First-principles data

As measured, LiY2Si2 (P4/mbm) has a = 7.105, c = 4.144 Å. We ran r²SCAN on tetragonal LiY2Si2 [P4/mbm, #127] and found that its crystal density is 3.714 g/cm³, its average distance from each atom to its closest neighbor is 2.703 Å, its lattice parameter a is 7.158 Å, its unit cell dimension c is 4.205 Å and its mean Li-site bond distance (CN = 4) is 2.864 Å.
We ran PBEsol on tetragonal Al4RuCuCo6 [I4mm, #107] and found that its crystal density is 7.475 g/cm³, its average distance from each atom to its closest neighbor is 2.430 Å, its lattice parameter a is 3.904 Å, its unit cell dimension c is 18.25 Å, its average distance between Cu and its 14 nearest neighbours is 2.689 Å and its average distance between Ru and its 14 nearest neighbours is 2.682 Å.
Experimentally, BeTe (zincblende, F-43m) has a density of 5.09 g/cm³ (calculated density). We ran r²SCAN on BeTe [Fm-3m] and found that its crystal density is 5.861 g/cm³, its average distance from each atom to its closest neighbor is 2.685 Å, its lattice parameter a is 5.370 Å and its closest interatomic contact involving beryllium is 2.685 Å.
When rhombohedral VYN2 [R-3m, #166] is calculated with r²SCAN, the crystal density is 6.254 g/cm³, the average distance from each atom to its closest neighbor is 2.184 Å, the lattice parameter a is 3.150 Å, the unit cell dimension c is 15.56 Å and the mean V-site bond distance (CN = 6) is 2.129 Å.